r2SCAN+SOC gives CuHf4Sc [P4/mmm] a volume of 21 Å³/atom.
r²SCAN predicts that Ga2InSb3 [I-4m2] (at 1 GPa) has a volume of 30 Å³/atom.
optB88-vdW gives AlCu2Y [R-3m] a volume of 18 Å³/atom.
r2SCAN+SOC gives Ti3Si2 [P4/mbm] a volume of 15 Å³/atom.
HSEsol gives WNb5 [Cmmm] a volume of 17 Å³/atom.
GGA-PBEsol gives InGa3As4 [Pm] a volume of 24 Å³/atom.
MACE-MPA-0 (machine-learned potential) gives CuEuGe3 [I4mm] a volume of 20 Å³/atom.
GGA-PBEsol gives PbTl2HgCl4 [C2/m] (-1% biaxial strain in the (100) plane) a volume of 29 Å³/atom.